r2SCAN+U run on CsMnCl3 (Pm-3m) finished: density = 3.61 g/cm³, energy above competing phases = 12 meV/atom [measured: CsMnCl3 (CsMnCl3 I (rhombohedral, 9-layer), R-3m): density = 3.48 g/cm³ (immersion)]
r2SCAN+rVV10 run on BaB2Se4 (No. 66) finished: density = 4.63 g/cm³, cohesive energy = 4.51 eV/atom
r2SCAN+rVV10 run on Eu2SeCl2 (No. 164) finished: density = 5.41 g/cm³, energy above competing phases = 55 meV/atom, cohesive energy = 4.61 eV/atom
DFT-r2SCAN run on IrRuNbSi (No. 36) finished: density = 11.79 g/cm³, cohesive energy = 6.80 eV/atom, states at Fermi level = 0.40 per eV per atom